Relaxed structures from a DFT study of Au on Al's site in YAl3N4 (Cm)

They can include metastable forms and reference structures, such as a clean host or a free molecule. Learned potentials proposed many of the starting structures, and made any amorphous part.

A periodic cell (Al53AuN72Y18, charge -1, atomic moments summing to 0.7 μB), relaxed in r2SCAN:
144
Lattice="-6.4205 -3.2708 -10.0826 -5.9223 -11.4476 0.0128 -11.8446 6.5415 0.0256" pbc="T T T"
Y -12.398 -11.44 -10.064
Y -12.366 -8.188 -10.059
Y -18.304 -6.549 -10.053
Y -6.482 -3.248 -10.076
Y -18.26 -3.292 -10.048
Y -12.255 -1.646 -10.028
N -9.893 -1.641 -8.854
N -11.996 -13.065 -8.803
N -18.097 1.618 -8.767
N -12.174 -9.817 -8.702
N -18.107 -8.172 -8.698
N -12.203 -6.552 -8.719
N -18.109 -4.931 -8.702
N -12.277 -3.341 -8.725
N -18.133 -1.639 -8.72
N -15.452 -0.033 -8.654
N -12.273 0.049 -8.737
N -15.454 -9.832 -8.579
N -21.304 -8.187 -8.606
N -9.52 -8.159 -8.609
N -15.451 -6.546 -8.581
N -9.524 -4.903 -8.618
N -21.269 -4.837 -8.64
N -15.49 -3.276 -8.589
Al -22.144 -6.464 -8.062
Al -16.379 1.597 -8.051
Al -10.463 -9.785 -7.975
Al -16.41 -8.187 -7.96
Al -10.495 -6.521 -7.989
Al -16.421 -4.927 -7.96
Al -10.535 -3.249 -8.039
Al -16.433 -1.65 -7.975
Al -10.542 -0.028 -8.035
Al -7.737 -4.936 -7.686
Al -13.672 -9.813 -7.604
Al -19.584 -8.195 -7.587
Al -13.687 -6.533 -7.609
Al -19.579 -4.9 -7.589
Al -13.732 -3.28 -7.621
Al -19.614 -1.641 -7.614
Al -13.722 -0.001 -7.626
Al -6.849 -1.614 -7.179
N -7.62 -3.277 -6.789
N -7.646 -6.553 -6.656
N -13.467 -11.396 -6.572
N -13.565 -8.164 -6.627
N -19.536 -6.551 -6.589
N -13.584 -4.902 -6.613
N -19.479 -3.271 -6.622
N -13.577 -1.639 -6.636
N -13.564 1.625 -6.615
N -11.063 -12.753 -6.321
N -16.835 1.318 -6.256
N -11.002 -9.667 -6.091
N -16.993 -8.184 -6.091
N -11.062 -6.481 -6.119
N -17.013 -4.944 -6.095
N -11.043 -3.249 -6.131
N -16.989 -1.714 -6.105
N -11.061 -0.009 -6.139
Al -11.946 -8.101 -5.6
Al -17.907 -6.563 -5.562
Al -11.954 -4.864 -5.609
Al -17.878 -3.307 -5.585
Al -11.95 -1.632 -5.618
Al -17.878 -0.094 -5.612
Al -11.948 1.62 -5.61
Al -11.887 -11.247 -5.521
Au -6.028 -3.723 -5.146
Y -9.067 -3.254 -5.104
Y -3.376 -1.68 -5.087
Y -9.119 -0.007 -5.073
Y -9.088 -9.803 -5.008
Y -15.056 -8.175 -5.008
Y -9.132 -6.507 -5.034
Y -15.084 -4.888 -5.013
Y -15.068 -1.611 -5.018
Y -15.053 1.648 -4.997
N -9.013 -11.503 -3.728
N -9 -8.137 -3.693
N -14.93 -6.524 -3.678
N -9.013 -4.857 -3.683
N -14.945 -3.247 -3.667
N -9 -1.643 -3.706
N -14.922 0.011 -3.65
N -8.982 1.613 -3.695
N -12.273 -8.14 -3.58
N -12.266 -4.879 -3.566
N -18.205 -3.282 -3.551
N -12.255 -1.625 -3.568
N -6.316 0.016 -3.553
N -12.254 1.64 -3.571
N -14.938 3.287 -3.63
N -18.164 -6.55 -3.533
N -6.337 -6.552 -3.538
N -6.379 -3.243 -3.089
Al -7.309 -8.17 -2.93
Al -13.225 -6.517 -2.944
Al -19.16 -4.935 -2.931
Al -7.349 -4.912 -2.853
Al -13.23 -3.251 -2.939
Al -7.339 -1.598 -2.874
Al -13.208 0.012 -2.931
Al -7.278 1.648 -2.924
Al -13.224 3.285 -2.93
Al -10.504 -8.153 -2.605
Al -16.404 -6.539 -2.558
Al -10.498 -4.88 -2.579
Al -16.427 -3.263 -2.552
Al -10.478 -1.63 -2.582
Al -4.548 0 -2.59
Al -10.477 1.629 -2.596
Al -4.516 -3.261 -2.469
Al -16.408 0.01 -2.541
N -10.392 -9.793 -1.684
N -10.386 -6.53 -1.597
N -16.312 -4.904 -1.565
N -10.379 -3.256 -1.574
N -16.3 -1.626 -1.558
N -10.36 0.014 -1.592
N -10.33 3.26 -1.618
N -4.404 -4.926 -1.541
N -4.406 -1.592 -1.549
N -7.895 -8.176 -1.082
N -13.803 -6.528 -1.088
N -13.8 -3.261 -1.078
N -13.752 0.011 -1.07
N -1.959 0.02 -1.118
N -7.815 1.634 -1.066
N -13.776 3.282 -1.052
N -7.913 -4.932 -1.009
N -7.926 -1.606 -1.035
Al -8.813 -9.805 -0.591
Al -14.685 -4.901 -0.566
Al -14.664 -1.607 -0.565
Al -2.813 -1.61 -0.551
Al -8.718 3.253 -0.58
Al -8.786 -6.559 -0.536
Al -2.799 -4.907 -0.546
Al -8.775 -3.267 -0.532
Al -8.749 0.03 -0.538
Y -11.891 -6.518 0.011
Y -5.969 -1.665 -0.013
Y -11.826 3.25 -0.014

A periodic cell (Al53AuN72Y18, charge +1, atomic moments summing to 0.8 μB), relaxed in r2SCAN with forces of up to 0.13 eV/Å left:
144
Lattice="-6.4205 -3.2708 -10.0826 -5.9223 -11.4476 0.0128 -11.8446 6.5415 0.0256" pbc="T T T"
Y -12.313 -4.899 -10.068
Y -12.315 -1.626 -10.069
Y -24.158 -8.174 -10.039
N -12.176 -13.034 -8.761
N -12.203 -9.8 -8.731
N -18.139 -8.179 -8.7
N -12.192 -6.534 -8.725
N -18.124 -4.927 -8.705
N -12.176 -3.264 -8.715
N -18.121 -1.655 -8.715
N -12.204 0.015 -8.725
N -18.091 1.596 -8.742
N -15.463 -9.802 -8.609
N -21.377 -8.179 -8.611
N -9.521 -8.18 -8.617
N -15.454 -6.544 -8.599
N -21.349 -4.881 -8.635
N -9.521 -4.916 -8.628
N -15.45 -3.28 -8.607
N -9.537 -1.607 -8.643
N -15.425 -0.034 -8.646
Al -22.29 -6.497 -8.05
Al -16.362 1.585 -8.057
Al -10.493 -9.799 -7.998
Al -16.428 -8.173 -7.968
Al -10.488 -6.547 -7.986
Al -16.417 -4.921 -7.971
Al -10.47 -3.261 -7.994
Al -16.411 -1.659 -7.981
Al -10.503 0.023 -7.986
Al -7.76 -4.988 -7.715
Al -7.775 -1.541 -7.727
Al -13.699 -9.779 -7.637
Al -19.616 -8.182 -7.59
Al -13.681 -6.529 -7.621
Al -19.606 -4.918 -7.6
Al -13.677 -3.271 -7.626
Al -19.611 -1.665 -7.615
Al -13.679 -0.007 -7.611
N -7.648 -3.262 -6.92
N -7.659 -6.565 -6.651
N -13.593 -11.417 -6.643
N -13.567 -8.157 -6.633
N -19.529 -6.549 -6.585
N -13.538 -4.893 -6.637
N -19.487 -3.287 -6.617
N -13.542 -1.646 -6.635
N -13.604 1.628 -6.604
N -11.003 -12.817 -6.26
N -16.909 1.357 -6.24
N -11.062 -9.753 -6.132
N -17.003 -8.183 -6.105
N -11.047 -6.522 -6.124
N -16.987 -4.937 -6.106
N -10.988 -3.26 -6.108
N -16.978 -1.703 -6.113
N -11.067 0.01 -6.123
Al -11.984 -11.336 -5.617
Al -11.949 -8.139 -5.608
Al -17.889 -6.553 -5.58
Al -11.922 -4.887 -5.608
Al -17.87 -3.313 -5.59
Al -11.927 -1.639 -5.606
Al -17.896 -0.115 -5.599
Al -11.967 1.635 -5.595
Au -6.079 -3.231 -5.457
Y -9.012 -3.273 -5.096
Y -9.136 -9.824 -5.036
Y -15.066 -8.179 -5.023
Y -9.138 -6.535 -5.02
Y -15.046 -4.903 -5.035
Y -3.287 -1.665 -5.024
Y -15.042 -1.621 -5.03
Y -9.151 -0.016 -5.025
Y -15.126 1.677 -5.001
N -8.967 -11.471 -3.693
N -8.971 -8.18 -3.695
N -14.886 -6.536 -3.687
N -8.955 -4.864 -3.694
N -14.891 -3.264 -3.689
N -8.955 -1.684 -3.694
N -14.884 0.031 -3.692
N -8.957 1.623 -3.699
N -12.222 -8.171 -3.571
N -6.301 -6.551 -3.576
N -12.215 -4.898 -3.575
N -18.152 -3.281 -3.553
N -12.219 -1.631 -3.572
N -6.296 0.001 -3.58
N -12.208 1.638 -3.557
N -14.863 3.276 -3.619
N -18.135 -6.546 -3.54
N -6.26 -3.275 -3.251
Al -7.27 -8.189 -2.953
Al -13.186 -3.268 -2.951
Al -7.257 1.639 -2.952
Al -13.182 -6.536 -2.95
Al -19.104 -4.917 -2.925
Al -7.269 -4.929 -2.897
Al -7.268 -1.62 -2.896
Al -13.176 0.012 -2.947
Al -13.146 3.271 -2.919
Al -10.459 -8.171 -2.586
Al -16.366 -6.538 -2.575
Al -10.456 -4.892 -2.589
Al -16.374 -3.276 -2.581
Al -10.453 -1.649 -2.588
Al -16.356 -0.004 -2.569
Al -4.52 0.007 -2.585
Al -10.44 1.626 -2.589
Al -4.468 -3.274 -2.478
N -10.331 -9.806 -1.601
N -10.334 -6.532 -1.609
N -16.257 -4.905 -1.584
N -4.363 -4.938 -1.572
N -10.322 -3.27 -1.592
N -16.232 -1.638 -1.606
N -4.368 -1.61 -1.573
N -10.318 -0.009 -1.608
N -10.31 3.264 -1.62
N -7.835 -8.171 -1.084
N -13.749 -6.541 -1.08
N -13.745 -3.274 -1.081
N -13.724 -0.004 -1.076
N -1.891 0.012 -1.089
N -7.816 1.629 -1.088
N -7.844 -4.922 -1.05
N -7.836 -1.623 -1.048
N -13.739 3.27 -1.047
Al -8.716 -9.803 -0.583
Al -8.734 -6.543 -0.558
Al -14.635 -4.907 -0.578
Al -14.622 -1.631 -0.58
Al -2.767 -1.623 -0.563
Al -8.716 0.004 -0.559
Al -8.7 3.261 -0.593
Al -8.719 -3.27 -0.546
Al -14.61 1.618 -0.526
Y -5.893 -8.14 -0.037
Y -11.829 -6.534 0.014
Y -5.898 -4.888 0.005
Y -11.827 -3.283 0.018
Y -11.805 -0.025 0.018
Y -11.795 3.234 -0.008

A periodic cell (Al53AuN72Y18, charge +3, atomic moments summing to 0.7 μB), relaxed in r2SCAN with forces of up to 0.12 eV/Å left:
144
Lattice="-6.4205 -3.2708 -10.0826 -5.9223 -11.4476 0.0128 -11.8446 6.5415 0.0256" pbc="T T T"
Y -18.305 0.034 -10.053
Y -18.243 -6.537 -10.037
Y -12.3 -1.622 -10.042
Y -18.191 3.28 -9.933
N -12.215 -6.537 -8.77
N -12.159 -13.007 -8.698
N -12.206 -9.771 -8.74
N -18.143 -8.187 -8.692
N -21.312 -8.1 -8.677
N -18.101 -4.885 -8.704
N -21.31 -4.816 -8.673
N -12.146 -3.291 -8.722
N -18.124 -1.596 -8.722
N -9.585 -1.576 -8.665
N -15.376 -0.044 -8.657
N -12.237 0.051 -8.72
N -15.476 -9.808 -8.592
N -9.491 -8.172 -8.574
N -15.47 -6.541 -8.611
N -9.488 -4.962 -8.634
N -15.455 -3.253 -8.607
N -17.938 1.585 -8.534
Al -16.125 1.643 -8.39
Al -10.505 -9.775 -7.987
Al -16.437 -8.182 -7.967
Al -10.523 -6.543 -8.015
Al -22.224 -6.386 -8.043
Al -16.397 -4.908 -7.971
Al -10.435 -3.261 -7.96
Al -16.405 -1.637 -7.988
Al -10.544 0.049 -7.988
Al -7.857 -1.526 -7.75
Al -13.705 -9.769 -7.634
Al -19.586 -8.152 -7.555
Al -13.693 -6.523 -7.637
Al -7.746 -4.981 -7.64
Al -19.582 -4.879 -7.606
Al -13.665 -3.273 -7.642
Al -19.594 -1.668 -7.597
Al -13.672 0.002 -7.576
N -7.907 -3.276 -6.962
N -13.56 -4.885 -6.657
N -13.548 -1.654 -6.652
N -13.583 -11.415 -6.642
N -13.617 -8.145 -6.634
N -7.614 -6.565 -6.562
N -19.483 -6.502 -6.605
N -19.452 -3.262 -6.581
N -13.805 1.648 -6.542
N -10.741 -12.615 -6.245
N -11.122 -6.507 -6.176
N -11.073 -9.698 -6.132
N -17.06 -8.208 -6.109
N -16.946 -4.934 -6.103
N -10.998 -3.253 -6.093
Au -6.043 -2.855 -6.1
N -16.949 -1.682 -6.078
N -11.138 0.034 -6.138
Al -11.952 -11.312 -5.635
Al -12 -8.127 -5.625
Al -17.857 -6.542 -5.601
Al -11.951 -4.867 -5.63
Al -17.844 -3.362 -5.56
Al -11.934 -1.638 -5.617
Al -12.06 1.632 -5.573
Al -6.268 -7.005 -5.385
Y -9.267 -6.588 -5.054
Y -9.028 -3.292 -5.055
Y -9.2 0.016 -5.068
Y -9.154 -9.879 -5.034
Y -15.12 -8.191 -5.022
Y -15.014 -4.909 -5.013
Y -14.984 -1.606 -5.004
Y -15.523 1.726 -5.009
Y -14.988 4.868 -4.942
N -5.613 -3.471 -3.99
N -8.966 -8.21 -3.704
N -14.9 -6.561 -3.676
N -9.044 -4.962 -3.712
N -14.899 -3.257 -3.676
N -8.996 -1.63 -3.714
N -14.916 0.134 -3.749
N -8.93 1.619 -3.694
N -14.65 3.114 -3.731
N -8.905 -11.473 -3.634
N -12.21 -8.166 -3.575
N -12.249 -4.905 -3.584
N -12.26 -1.616 -3.595
N -6.276 -0.008 -3.558
N -12.106 1.596 -3.553
N -6.312 -6.574 -3.52
N -18.087 -6.54 -3.539
N -18.131 -3.282 -3.531
N -6.589 -3.344 -3.251
Al -13.191 -6.551 -2.96
Al -13.183 -3.26 -2.954
Al -13.18 0.052 -2.978
Al -7.236 1.654 -2.955
Al -12.965 3.218 -3.011
Al -7.315 -8.277 -2.89
Al -19.055 -4.924 -2.867
Al -7.48 -5.139 -2.824
Al -7.406 -1.438 -2.848
Al -10.463 -8.195 -2.576
Al -10.517 -4.916 -2.578
Al -16.37 -3.263 -2.563
Al -10.488 -1.648 -2.595
Al -4.495 -0.019 -2.58
Al -10.397 1.595 -2.567
Al -16.351 -6.532 -2.544
Al -16.294 0.004 -2.514
Al -3.691 -3.311 -2.175
N -10.323 -9.835 -1.593
N -10.359 -6.564 -1.589
N -16.286 -4.89 -1.55
N -10.348 -3.277 -1.605
N -16.21 -1.624 -1.594
N -4.281 -1.644 -1.59
N -10.295 -0.027 -1.594
N -10.371 3.25 -1.569
N -4.302 -4.945 -1.522
N -7.839 -8.178 -1.054
N -13.8 -6.544 -1.095
N -13.722 -3.258 -1.097
N -13.694 -0.012 -1.099
N -7.806 1.621 -1.089
N -13.841 3.255 -1.108
N -7.907 -4.958 -1.022
N -7.846 -1.624 -1.028
N -1.825 0.027 -1.012
Al -8.725 -9.803 -0.551
Al -14.618 -4.863 -0.64
Al -14.592 -1.626 -0.581
Al -8.704 3.232 -0.629
Al -8.783 -6.576 -0.498
Al -8.756 -3.272 -0.539
Al -2.752 -1.539 -0.478
Al -8.717 0.009 -0.524
Al -14.59 1.514 -0.415
Y -5.879 -8.136 -0.017
Y -11.881 -6.518 0.005
Y -5.928 -4.889 -0.038
Y -5.86 -1.625 -0.032
Y -11.775 0 0.014

A periodic cell (Al26AuN36Y9, charge -2), relaxed in r2SCAN with forces of up to 0.15 eV/Å left:
72
Lattice="0 -9.8123 0 9.1326 0 5.0285 -8.6343 -4.9061 5.0669" pbc="T T T"
Y -0.006 -9.817 0.081
N 0.166 -8.117 1.342
N 0.141 -4.906 1.309
N 0.169 -1.694 1.351
Al 1.89 -8.119 2.077
Al 1.847 -4.906 2.06
Al 1.891 -1.692 2.085
Al -1.411 -8.114 2.328
Al -1.413 -1.695 2.33
Al -1.326 -4.906 2.448
N -1.766 -9.81 2.919
N 4.706 -8.178 3.398
N -1.238 -6.552 3.428
N 4.712 -4.907 3.446
N -1.233 -3.259 3.427
N 4.71 -1.634 3.396
N 1.51 -7.859 3.873
N 1.216 -4.906 3.915
N 1.507 -1.943 3.883
N 7.21 -9.811 3.974
N 7.181 -6.557 3.986
N -4.605 -6.522 3.97
N -4.603 -3.292 3.973
N 7.183 -3.258 3.987
N -4.506 -9.81 4.078
Al 0.401 -6.526 4.446
Al 0.405 -3.285 4.445
Al 6.3 -1.648 4.448
Al -5.435 -11.428 4.511
Al -5.438 -8.197 4.513
Al 6.295 -8.164 4.451
Al -5.517 -4.907 4.499
Al 6.311 -4.908 4.489
Au 0.673 -9.795 4.696
Y -2.435 -9.817 4.995
Y 3.131 -4.908 4.982
Y -2.691 -13.076 5.065
Y 3.288 -11.423 5.115
Y 3.285 -8.205 5.115
Y -2.692 -6.551 5.07
N -2.536 -11.431 6.399
N -2.535 -8.198 6.403
N 5.959 -8.057 6.388
N 3.337 -6.49 6.388
N -2.55 -4.906 6.408
N 3.336 -3.328 6.389
N 5.959 -1.758 6.385
N -5.775 -11.423 6.497
N 3.498 -9.814 6.526
N -5.774 -8.203 6.499
N -5.816 -4.908 6.511
N 6.039 -4.906 6.512
N 0.104 -6.543 6.555
N 0.104 -3.274 6.561
N 0.1 -9.817 7.001
Al 5.043 -6.501 7.108
Al 5.042 -3.312 7.109
Al -0.862 -11.448 7.216
Al 5.309 -9.812 7.224
Al -0.859 -8.181 7.217
Al -0.853 -4.909 7.175
Al -4.034 -11.43 7.494
Al -4.036 -8.195 7.496
Al 1.895 -6.533 7.524
Al -4.059 -4.906 7.5
Al 1.892 -3.282 7.524
Al 1.969 -9.815 7.577
N 2.1 -11.478 8.525
N 2.098 -8.151 8.524
N 1.982 -4.908 8.535
Y 0.525 -11.434 10.037
Y 0.527 -8.183 10.041

A periodic cell (Al26AuN36Y9, charge -1, atomic moments summing to 0.7 μB), relaxed in r2SCAN with forces of up to 0.26 eV/Å left:
72
Lattice="0 -9.8123 0 9.1326 0 5.0285 -8.6343 -4.9061 5.0669" pbc="T T T"
Y 0.008 -9.816 0.035
N 0.173 -8.103 1.284
N 0.136 -4.913 1.318
N 0.17 -1.722 1.277
Al 1.891 -8.091 2.013
Al 1.885 -1.727 2.01
Al 1.844 -4.91 2.063
Al -1.353 -8.103 2.337
Al -1.351 -1.723 2.336
Al -1.348 -4.913 2.433
N -1.339 -9.819 3.076
N 4.682 -8.184 3.424
N -1.251 -6.544 3.434
N 4.7 -4.913 3.446
N -1.257 -3.283 3.433
N 4.679 -1.64 3.425
N 1.414 -7.827 3.826
N 1.389 -1.972 3.824
N 1.238 -4.904 3.934
N -4.466 -9.819 4.018
N 7.141 -6.579 4.01
N -4.604 -6.532 3.97
N -4.608 -3.293 3.964
N 7.138 -3.247 4.009
N 7.198 -0.006 3.978
Au 0.739 -9.804 4.097
Al -5.433 -11.435 4.497
Al -5.433 -8.204 4.498
Al 6.284 -8.194 4.475
Al 0.366 -6.48 4.468
Al -5.511 -4.913 4.478
Al 6.292 -4.914 4.492
Al 0.36 -3.337 4.468
Al 6.282 -1.631 4.478
Y -2.434 -9.817 5.021
Y 3.159 -4.924 5.008
Y -2.713 -13.091 5.079
Y 3.184 -11.448 5.063
Y 3.197 -8.191 5.068
Y -2.704 -6.551 5.08
N -2.544 -11.432 6.404
N 3.377 -9.825 6.446
N -2.547 -8.206 6.406
N 3.358 -6.529 6.381
N -2.566 -4.914 6.428
N 3.352 -3.303 6.373
N -5.761 -11.412 6.483
N -5.764 -8.221 6.488
N 5.99 -8.159 6.474
N -5.823 -4.912 6.49
N 6.02 -4.913 6.508
N 5.993 -1.669 6.474
N 0.1 -6.549 6.551
N 0.095 -3.277 6.55
N 0.07 -9.819 7.032
Al 5.095 -9.822 7.15
Al 5.054 -6.533 7.127
Al 5.049 -3.293 7.12
Al -0.876 -11.445 7.235
Al -0.877 -8.192 7.234
Al -0.863 -4.915 7.18
Al -4.034 -11.433 7.507
Al -4.036 -8.204 7.508
Al 1.903 -6.55 7.518
Al -4.075 -4.912 7.511
Al 1.901 -3.277 7.516
Al 1.892 -9.821 7.563
N 2.11 -11.475 8.512
N 2.111 -8.167 8.514
N 1.997 -4.913 8.5
Y 0.512 -11.415 10.002
Y 0.51 -8.224 9.998

A periodic cell (Al53AuN72Y18, charge -1, atomic moments summing to 0.7 μB), relaxed in r2SCAN:
144
Lattice="-6.4205 -3.2708 -10.0826 -5.9223 -11.4476 0.0128 -11.8446 6.5415 0.0256" pbc="T T T"
Y -12.296 -1.644 -10.056
Y -24.15 -8.171 -10.02
N -12.172 -13.001 -8.794
N -18.086 1.567 -8.772
N -12.207 -9.775 -8.744
N -18.123 -8.179 -8.704
N -12.194 -6.534 -8.725
N -21.335 -4.859 -8.656
N -18.112 -4.927 -8.698
N -12.147 -3.273 -8.691
N -18.118 -1.662 -8.71
N -9.543 -1.593 -8.662
N -15.406 -0.056 -8.654
N -12.192 0.006 -8.725
N -15.467 -9.805 -8.596
N -21.368 -8.179 -8.632
N -9.514 -8.176 -8.617
N -15.448 -6.54 -8.576
N -9.526 -4.936 -8.645
N -15.442 -3.278 -8.583
Al -10.5 -9.782 -8.005
Al -16.419 -8.174 -7.963
Al -22.303 -6.45 -8.036
Al -10.487 -6.544 -7.993
Al -16.411 -4.921 -7.961
Al -10.425 -3.268 -7.964
Al -16.415 -1.666 -7.97
Al -10.494 0.019 -7.981
Al -16.372 1.545 -8.042
Al -7.756 -4.988 -7.731
Al -7.767 -1.545 -7.744
Al -13.691 -9.775 -7.635
Al -19.617 -8.183 -7.605
Al -13.669 -6.519 -7.611
Al -19.608 -4.917 -7.607
Al -13.656 -3.269 -7.615
Al -19.609 -1.664 -7.611
Al -13.666 -0.015 -7.612
N -7.758 -3.263 -6.992
N -13.589 -11.412 -6.651
N -7.655 -6.571 -6.653
N -13.571 -8.147 -6.629
N -19.501 -6.553 -6.608
N -13.511 -4.883 -6.62
N -19.49 -3.296 -6.612
N -13.514 -1.649 -6.619
N -13.571 1.627 -6.627
N -10.947 -12.712 -6.258
N -16.87 1.269 -6.238
N -11.075 -9.717 -6.137
N -16.988 -8.188 -6.1
N -11.046 -6.511 -6.124
N -16.976 -4.945 -6.095
N -10.909 -3.257 -6.065
N -16.982 -1.733 -6.104
N -11.05 0.006 -6.114
Au -5.666 -3.269 -6.004
Al -11.971 -11.329 -5.62
Al -11.95 -8.123 -5.611
Al -17.88 -6.561 -5.584
Al -11.884 -4.865 -5.593
Al -17.873 -3.325 -5.583
Al -11.889 -1.652 -5.589
Al -17.885 -0.12 -5.594
Al -11.953 1.629 -5.603
Y -8.859 -3.272 -5.054
Y -9.158 -9.836 -5.042
Y -15.058 -8.179 -5.014
Y -9.131 -6.536 -5.024
Y -15.031 -4.9 -5.034
Y -3.248 -1.655 -5.027
Y -15.045 -1.619 -5.037
Y -9.127 -0.019 -5.02
Y -15.085 1.655 -5.011
N -8.963 -11.456 -3.676
N -8.982 -8.191 -3.701
N -14.89 -6.531 -3.684
N -8.963 -4.895 -3.681
N -14.888 -3.262 -3.691
N -8.953 -1.656 -3.671
N -14.88 0.007 -3.68
N -8.962 1.625 -3.69
N -12.232 -8.164 -3.57
N -6.31 -6.564 -3.56
N -12.217 -4.895 -3.564
N -12.21 -1.633 -3.562
N -6.301 0.012 -3.566
N -12.221 1.637 -3.566
N -14.924 3.267 -3.618
N -18.15 -6.554 -3.544
N -18.15 -3.287 -3.547
N -6.354 -3.279 -3.095
Al -7.281 -8.189 -2.957
Al -13.183 -6.532 -2.944
Al -19.107 -4.915 -2.911
Al -7.284 -4.902 -2.862
Al -13.184 -3.264 -2.947
Al -7.271 -1.649 -2.854
Al -13.177 0.004 -2.943
Al -7.258 1.631 -2.944
Al -13.209 3.266 -2.928
Al -10.464 -8.176 -2.585
Al -16.376 -6.542 -2.574
Al -10.447 -4.89 -2.58
Al -16.374 -3.276 -2.579
Al -10.443 -1.647 -2.577
Al -16.364 -0.001 -2.569
Al -4.527 -0.003 -2.582
Al -10.452 1.63 -2.591
Al -4.556 -3.276 -2.509
N -10.332 -9.807 -1.601
N -10.355 -6.545 -1.6
N -4.37 -4.955 -1.561
N -16.263 -4.908 -1.59
N -10.335 -3.267 -1.573
N -16.228 -1.644 -1.609
N -4.372 -1.6 -1.562
N -10.33 0.009 -1.593
N -10.301 3.265 -1.622
N -7.85 -8.174 -1.09
N -13.754 -6.54 -1.081
N -13.753 -3.274 -1.085
N -13.722 -0.004 -1.078
N -1.883 0.01 -1.077
N -7.805 1.629 -1.076
N -13.747 3.264 -1.053
N -7.899 -4.942 -1.013
N -7.871 -1.602 -1
Al -8.716 -9.808 -0.58
Al -14.645 -4.907 -0.573
Al -14.627 -1.627 -0.579
Al -2.777 -1.63 -0.568
Al -8.697 3.256 -0.585
Al -8.755 -6.555 -0.544
Al -8.732 -3.266 -0.529
Al -8.726 0.017 -0.539
Al -14.626 1.617 -0.536
Y -5.9 -8.114 -0.055
Y -11.841 -6.54 0.021
Y -5.928 -4.869 -0.022
Y -11.843 -3.279 0.024
Y -5.898 -1.624 0.013
Y -11.818 -0.03 0.025
Y -11.803 3.216 -0.026

A periodic cell (Al26AuN36Y9, charge -1, atomic moments summing to 0.8 μB), relaxed in r2SCAN with forces of up to 0.15 eV/Å left:
72
Lattice="0 -9.8123 0 9.1326 0 5.0285 -8.6343 -4.9061 5.0669" pbc="T T T"
Y -0.032 -9.818 0.1
N 0.11 -4.916 1.325
N 0.151 -8.123 1.372
N 0.149 -1.706 1.365
Al 1.878 -8.102 2.082
Al 1.815 -4.913 2.074
Al 1.873 -1.722 2.079
Al -1.447 -8.112 2.326
Al -1.446 -1.721 2.326
Al -1.372 -4.917 2.446
N -1.764 -9.822 2.908
N 4.687 -8.177 3.399
N -1.28 -6.557 3.438
N 4.695 -4.915 3.446
N -1.279 -3.277 3.436
N 4.683 -1.653 3.4
N 1.452 -7.831 3.91
N 1.187 -4.909 3.928
N 1.438 -1.98 3.908
N 7.186 -9.819 3.98
N 7.183 -6.553 3.967
N -4.642 -6.527 3.972
N -4.643 -3.298 3.968
N 7.179 -3.273 3.967
N -4.527 -9.818 4.077
Au 0.862 -9.81 4.261
Al 6.282 -8.168 4.445
Al 6.28 -1.659 4.446
Al -5.455 -11.437 4.52
Al -5.457 -8.201 4.522
Al 0.345 -6.497 4.469
Al -5.552 -4.913 4.503
Al 6.293 -4.913 4.484
Al 0.345 -3.326 4.471
Y -2.456 -9.826 4.981
Y 3.115 -4.925 4.988
Y -2.738 -13.091 5.072
Y 3.268 -11.44 5.121
Y 3.281 -8.205 5.124
Y -2.737 -6.549 5.076
N -2.55 -11.433 6.393
N -2.55 -8.213 6.392
N 5.937 -8.059 6.381
N 3.309 -6.499 6.403
N -2.571 -4.913 6.42
N 3.307 -3.34 6.394
N 5.941 -1.772 6.38
N -5.801 -11.424 6.507
N 3.492 -9.827 6.523
N -5.802 -8.215 6.511
N -5.836 -4.914 6.525
N 6.01 -4.915 6.499
N 0.08 -6.544 6.558
N 0.081 -3.285 6.557
N 0.116 -9.821 6.969
Al 5.017 -6.503 7.112
Al 5.015 -3.326 7.109
Al -0.887 -11.492 7.204
Al 5.296 -9.823 7.221
Al -0.889 -8.151 7.205
Al -0.878 -4.913 7.188
Al -4.05 -11.43 7.495
Al -4.049 -8.213 7.496
Al 1.866 -6.537 7.536
Al -4.078 -4.916 7.511
Al 1.869 -3.296 7.534
Al 1.999 -9.824 7.595
N 2.077 -11.479 8.527
N 2.079 -8.17 8.524
N 1.946 -4.916 8.548
Y 0.513 -11.452 10.054
Y 0.51 -8.195 10.052

A periodic cell (Al26AuN36Y9, charge +4), relaxed in HSE06 with forces of up to 0.47 eV/Å left:
72
Lattice="0 -9.8123 0 9.1326 0 5.0285 -8.6343 -4.9061 5.0669" pbc="T T T"
Y -0.034 -9.865 0.135
Y 0.072 -6.632 0.064
N 0.15 -4.898 1.273
N 0.331 -1.716 1.518
N 0.215 -8.259 1.575
Al 2.143 -1.628 1.648
Al 2.095 -8.081 2.025
Al 1.865 -4.866 2.023
Al -1.545 -8.076 2.321
Al -1.357 -4.9 2.387
Al -1.351 -1.764 2.416
N -1.637 -9.848 3.084
N 4.738 -8.176 3.379
N -1.201 -6.522 3.377
N 4.75 -4.926 3.406
N -1.237 -3.31 3.522
N 4.522 -1.66 3.495
Au 0.305 -9.277 3.698
N 1.688 -7.779 3.843
N -4.733 -9.846 3.857
N 1.309 -4.83 3.916
N -4.648 -3.304 3.869
N -4.586 -6.518 3.953
N 7.195 -0.068 4.004
Al 6.319 -8.209 4.427
Al 0.447 -6.498 4.397
Al -5.517 -4.907 4.384
Al 6.344 -4.934 4.45
Al -5.486 -11.553 4.514
Al -5.437 -8.12 4.472
Al 6.215 -1.688 4.484
Al 0.143 -3.669 4.681
Y 2.791 -11.428 4.978
Y -2.764 -9.831 4.996
Y -2.661 -6.525 5.023
Y 3.245 -4.918 4.998
Y 3.393 -8.199 5.131
Y -2.819 -3.312 5.077
N 0.424 -10.272 5.463
N 3.539 -10.001 6.287
N -2.594 -8.186 6.337
N 3.289 -3.206 6.279
N -2.522 -11.451 6.363
N -5.734 -11.394 6.435
N -5.715 -8.205 6.446
N 5.94 -8.129 6.381
N 3.344 -6.496 6.4
N -5.695 -4.859 6.429
N -2.51 -4.936 6.425
N 6.109 -1.769 6.434
N -0.131 -9.927 6.475
N 0.108 -6.576 6.487
N 6.02 -4.899 6.458
N 0.111 -3.35 6.565
Al 5.284 -9.914 7.031
Al 5.02 -3.268 7.025
Al 5.041 -6.484 7.103
Al -0.985 -8.029 7.165
Al -0.855 -4.993 7.229
Al -0.958 -11.705 7.262
Al -3.997 -11.436 7.506
Al -4.013 -8.193 7.528
Al 1.876 -6.562 7.486
Al -3.986 -4.933 7.542
Al 1.923 -3.313 7.535
Al 2.673 -9.874 7.873
N 2.038 -11.499 8.535
N 2.083 -8.205 8.479
N 1.921 -4.94 8.548
N -1.438 -8.176 8.982
N -1.367 -11.507 9.067
Y 0.521 -8.174 10.033
